Computed values

r2SCAN gives monoclinic In3PAsSb (space group Pm, no. 6) a minimum first-shell distance around As of 2.606 Å and a distance from As to its farthest first-shell neighbor of 2.691 Å.

PET-OMat-S (machine-learned potential) gives trigonal Zn2Ag2Pb3P4 (space group P-3m1, no. 164) a cell volume per atom of 22 Å3/atom.